We ran HSE12 on the (101) surface of Zr4PtSi (P4/mcc) (6.2 Å film) (remark: doubtful: it includes the strain energy of another functional's geometry) and found that its surface energy is 2.0 J/m2. When intermetallic HfCo6Zn5(010) (Cmmm, #65) (18.2 Å film) is calculated with hybrid DFT (HSE06) (remark: doubtful: it includes the strain energy of another functional's geometry), the surface energy is 1.9 J/m2. When the (001) surface of Rb2MoO2S2 (C2/c) (4.2 Å film) is calculated with PET-OMAD-S (machine-learned potential), the surface energy is 0.1 J/m2. We ran DFT (r2SCAN) on the (001) surface of Ti2IrO5 (C2/m) (9.7 Å film) and found that its surface energy is 1.2 J/m2. When the (10-11) facet of Pd3S2 (palladium sulfide) (R32, #155) (13.1 Å film) is calculated with r2SCAN+SOC (remark: doubtful: it includes the strain energy of another functional's geometry), the surface energy is 0.6 J/m2. We ran DFT (r2SCAN) on the (010) facet of Zr3B4 (zirconium boride) (Immm, #71) (8.8 Å film) and found that its surface energy is 3.2 J/m2. We ran DFT (r2SCAN) on the (10-10) facet of Mg2Si (magnesium silicide) (P-62m, #189) (18.2 Å film) and found that its surface energy is 0.9 J/m2. When the (100) surface of TiTa2W2Mo4 (C2/m) (19.2 Å film) is calculated with PET-OMAD-S (machine-learned potential), the surface energy is 3.3 J/m2. When intermetallic BaPtAl2(11-20) (R3m, #160) (6.5 Å film) is calculated with SevenNet-0 (machine-learned potential), the surface energy is 0.7 J/m2. When Ce2N2Se(10-11) (P-3m1, #164) (9.1 Å film) is calculated with DFT-PBEsol, the surface energy is 1.3 J/m2. We ran SCAN on the (10-10) facet of CsH (cesium hydride) (P63/mmc, #194) (18.6 Å film) (remark: doubtful: it includes the strain energy of another functional's geometry) and found that its surface energy is 0.2 J/m2. We ran r2SCAN+rVV10 on the (100) facet of Ca2SnO4 (calcium tin oxide) (Pbam, #55) (11.5 Å film) and found that its surface energy is 1.9 J/m2.